DFT results

Calculations on a neutral Vac(Mo) center in trigonal NbMoSe3Te in P3m1, No. 156 (24-atom simulation cell, with respect to the elemental phases) with MACE-MPA-0 (machine-learned potential) (remark: doubtful: it includes the strain energy of another functional's geometry) yield a formation energy of 3.8 eV.
Calculations on a neutral Vac(In) center in rhombohedral InAlNSb in R3m, No. 160 (28-atom simulation cell, with respect to the elemental phases) with PET-OMAD-S (machine-learned potential) yield a formation energy of 1.3 eV.
Calculations on a neutral Vac(C) center (site 1 of 2) in rhombohedral Hf4C3N in R-3m, No. 166 (32-atom simulation cell, with respect to the elemental phases) with PET-OMat-S (machine-learned potential) yield a formation energy of 2.1 eV.
Calculations on a neutral H interstitial in RuCuAl4 in I422 (24-atom cell, from the pure elements) with SCAN (remark: doubtful: it includes the strain energy of another functional's geometry) yield a formation energy of 0.7 eV.
Calculations on a neutral Vac(O) center (site 2 of 4) in monoclinic Bi2TiMoO8 in C2, No. 5 (24-atom simulation cell, with respect to the elemental phases) with DFT (PBE) (remark: doubtful) yield a formation energy of 4.2 eV.
Calculations on a neutral Vac(Se) center (site 5 of 6) in trigonal SnPt3S2Se6 in P3m1, No. 156 (36-atom simulation cell, with respect to the elemental phases) with PET-OMat-S (machine-learned potential) (remark: doubtful: it includes the strain energy of another functional's geometry) yield a formation energy of 1.5 eV.
With DFT (PBE), we obtain for a neutral O vacancy (next to 1 Mo) in WMoO6 in P4mm (32-atom cell, from the pure elements) a formation energy of 2.9 eV.
Calculations on a neutral Vac(S) center (site 2 of 3) in rhombohedral Cd2Zn3S3Te2 in R3m, No. 160 (30-atom simulation cell, with respect to the elemental phases) with DFT (PBEsol) yield a formation energy of 3.1 eV.
Calculations on a neutral O vacancy in Sr2LaRuO6 in R-3 (30-atom cell, from the pure elements) with MACE-MPA-0 (machine-learned potential) (remark: not the ground state) yield a formation energy of 3.3 eV.
Calculations on a neutral P(Al) center (next to 4 As) in orthorhombic ordered AlP0.25As0.75 in Pmm2, No. 25 (32-atom simulation cell, with respect to the elemental phases) with DFT (PBE) yield a formation energy of 2.6 eV.
With DFT (PBE), we obtain for a neutral N(i) center in hexagonal Ti5Ge3 in P63/mcm, No. 193 (supercell of 32 atoms, under germanium-rich conditions) (remark: doubtful: it includes the strain energy of another functional's geometry) a formation energy of -3.9 eV.
With PET-OMAD-S (machine-learned potential), we obtain for a neutral Vac(Zr) center (site 2 of 2) in rhombohedral Hf2Zr2N3 in R3m, No. 160 (28-atom simulation cell, with respect to the elemental phases) a formation energy of 4.5 eV.
With DFT (PBE), we obtain for a neutral As vacancy (next to 3 Ga and 1 In) in InGaAsSb in Pm (32-atom cell, from the pure elements) (remark: doubtful) a formation energy of 2.0 eV.
Calculations on a neutral Vac(Ag) center (next to 8 Ag and 5 Cu) in tetragonal Ag2Cu2Al in I4mm, No. 107 (25-atom simulation cell, with respect to the elemental phases) with DFT-LDA (remark: doubtful: it includes the strain energy of another functional's geometry) yield a formation energy of 1.3 eV.
With DFT (r2SCAN), we obtain for a neutral Vac(Ge) center (4-fold site) in rhombohedral Ge4SnSiN8 in R3m, No. 160 (28-atom simulation cell, with respect to the elemental phases) (remark: doubtful: it includes the strain energy of another functional's geometry) a formation energy of 7.9 eV.
With r2SCAN+SOC, we obtain for a neutral Ta(Nb) center in rhombohedral ordered Ta0.5Nb0.5C in R-3m, No. 166 (28-atom simulation cell, with respect to the elemental phases) (remark: doubtful: it includes the strain energy of another functional's geometry) a formation energy of -0.1 eV.
Calculations on a neutral Vac(O) center (next to 1 Cd and 3 Mg) in trigonal MgCd2ZnO4 in P3m1, No. 156 (32-atom simulation cell, with respect to the elemental phases) with SevenNet-l3i5 (machine-learned potential) yield a formation energy of 4.7 eV.
With PET-OMat-S (machine-learned potential), we obtain for a neutral Ba vacancy in cubic BaSnO3 in Pm-3m (35-atom cell, from the pure elements) a formation energy of 8.5 eV.
With PET-MAD-S 1.6 (machine-learned potential), we obtain for a neutral S interstitial in ZrSiS in P4/nmm (under -2.4% of biaxial strain in the (001) plane, 24-atom cell, from the pure elements) a formation energy of 4.8 eV.
Calculations on a neutral O(i) center in orthorhombic TaNbCN in Pmm2, No. 25 (32-atom simulation cell, with respect to the elemental phases) with DFT (r2SCAN) yield a formation energy of -0.4 eV.
Calculations on a neutral Vac(Hf) center in tetragonal ordered Hf0.5Zr0.5O2 in P-4m2, No. 115 (24-atom simulation cell, with respect to the elemental phases) with DFT (PBE) (remark: doubtful: it includes the strain energy of another functional's geometry) yield a formation energy of 16.0 eV.
With MACE-MPA-0 (machine-learned potential), we obtain for a neutral Nb(Ti) center in rhombohedral TiNbRu4Al2 in R-3m, No. 166 (32-atom simulation cell, with respect to the elemental phases) a formation energy of 0.6 eV.
With DFT (r2SCAN), we obtain for a neutral Vac(Cr) center in a sheet of CrSiTe3 (30-atom simulation cell, with respect to the elemental phases) a formation energy of 3.0 eV.
With DFT (r2SCAN), we obtain for a neutral Al vacancy (3-fold site) in Al2NP in R3m (28-atom cell, from the pure elements) (remark: doubtful: it includes the strain energy of another functional's geometry) a formation energy of 3.4 eV.
With TPSS, we obtain for a neutral S vacancy (site 1 of 5) in Mg2Zn3S5 in Cm (30-atom cell, from the pure elements) (remark: doubtful: it includes the strain energy of another functional's geometry) a formation energy of 3.9 eV.
Calculations on a neutral Vac(Li) center (2-fold site) in α-Li3N (biaxially strained by +1% in the (0001) plane, supercell of 32 atoms, lithium-rich) with PET-OMat-S+D3(BJ) (machine-learned potential) yield a formation energy of 2.9 eV.
With PET-OMat-S+D3(BJ) (machine-learned potential), we obtain for a neutral Sb vacancy in BiSbTe3 in R3m (35-atom cell, from the pure elements) a formation energy of 1.3 eV.
Calculations on a neutral O(i) center in trigonal NbMoN2 in P3m1, No. 156 (32-atom simulation cell, with respect to the elemental phases) with DFT (r2SCAN) (remark: doubtful: it includes the strain energy of another functional's geometry) yield a formation energy of 3.6 eV.
With PET-MAD-S 1.6 (machine-learned potential), we obtain for a neutral B interstitial in Hf2TiCN2 in Imm2 (30-atom cell, from the pure elements) a formation energy of 3.9 eV.
Calculations on a neutral Mg vacancy (site 4 of 4) in Mg6CdZnO8 in P2/m (32-atom cell, from the pure elements) with WC (remark: doubtful: it includes the strain energy of another functional's geometry) yield a formation energy of 8.6 eV.
Calculations on a neutral Vac(Sn) center (4-fold site) in rhombohedral ZrTiPt2Sn2 in R3m, No. 160 (24-atom simulation cell, with respect to the elemental phases) with DFT (PBE) yield a formation energy of 3.9 eV.
With MACE-MPA-0 (machine-learned potential), we obtain for a neutral In vacancy (next to 2 As and 2 P) in In4PAs2Sb in Pmm2 (32-atom cell, from the pure elements) a formation energy of 2.2 eV.